Calculated properties

GaIn2AlMg10Ca2 [C2] | rMS-RPBEl (remark: doubtful: the cell and its end members may not have kept one structure) | ΔE_mix vs. C2/c CaMg5InGa and C2/c CaMg5AlIn 1.525 meV atom⁻¹